crystal	method	energy from the start [eV]
Si: silicon with 1 O and 3 H added, in charge state −1, structure e99217	DFT (r2SCAN)	-1.98